First-principles data

Calculations on the (112̄0) surface plane of rhombohedral Co₃Fe (R3̄m, No. 166) (3.7 Å thick) with MEAM (force field) yield a γ_surf of 2.21 J/m².

With MS0, we obtain for the (0001) surface plane of hexagonal CoRu₃ (P6₃/mmc, No. 194) (6.2 Å thick) (remark: doubtful: it includes the strain energy of another functional's geometry) a γ_surf of 2.85 J/m².

Calculations on the (110) surface of InBN2 (I-42d) (9.5 Å film) with HSE yield a γ_surf of 1.21 J/m².

With PET-MAD-S 1.6 (machine-learned potential), we obtain for the (112̄0) surface plane of rhombohedral Ca₄N₂BrI (R3̄m, No. 166) (9.3 Å thick) a γ_surf of 0.77 J/m².

Calculations on the (100) surface plane of triclinic LaO₂ (P1̄, No. 2) (8.8 Å thick) with SevenNet-l3i5 (machine-learned potential) yield a γ_surf of 0.55 J/m².

With MACE-MPA-0 (machine-learned potential), we obtain for the (100) surface plane of orthorhombic PtTa₅ (Cmmm, No. 65) (10.0 Å thick) a γ_surf of 2.62 J/m².

Calculations on the (100) surface of MnRh5Cu2 (I4/mmm) (5.6 Å film) with r²SCAN yield a γ_surf of 2.28 J/m².

With HSE, we obtain for the (101̄0) surface plane of rhombohedral AlGa₂Ni₄Y (R3̄m, No. 166) (5.8 Å thick) (remark: doubtful: it includes the strain energy of another functional's geometry) a γ_surf of 1.73 J/m².

Calculations on the (100) surface plane of tetragonal ordered Ta₀.₅Nb₂.₅W (I4/mmm, No. 139) (9.1 Å thick) with PET-MAD-S 1.6 (machine-learned potential) yield a γ_surf of 2.53 J/m².

Calculations on the (010) surface plane of triclinic In₂Pd₈La (P1̄, No. 2) (12.3 Å thick) with GGA-PBEsol yield a γ_surf of 1.44 J/m².

Calculations on the (100) surface of MnAuAg (I4mm) (6.6 Å film) with HSE (remark: doubtful: it includes the strain energy of another functional's geometry) yield a γ_surf of 1.14 J/m².

With r2SCAN+SOC, we obtain for the (110) surface plane of monoclinic Ti₃Te₄ (C2/m, No. 12) (7.1 Å thick) (remark: doubtful: it includes the strain energy of another functional's geometry) a γ_surf of 0.68 J/m².

With DFT-LDA, we obtain for the (001) surface of Rb2CuCl2Br2 (Cmce) (10.7 Å film) (remark: doubtful: it includes the strain energy of another functional's geometry) a γ_surf of 0.22 J/m².

Calculations on the (111) surface plane of cubic RuMg₂H₆ (Fm3̄m, No. 225) (7.6 Å thick) with HSE12 (remark: doubtful: it includes the strain energy of another functional's geometry) yield a γ_surf of 0.50 J/m².

Calculations on the (110) surface plane of vacancy-ordered double perovskite rubidium hexabromopalladate (10.9 Å thick) with GGA-PBEsol yield a γ_surf of 0.11 J/m².

With HSE, we obtain for the (100) surface plane of tetragonal Ni₃Ge (I4/mmm, No. 139) (7.2 Å thick) (remark: doubtful: it includes the strain energy of another functional's geometry) a γ_surf of 1.97 J/m².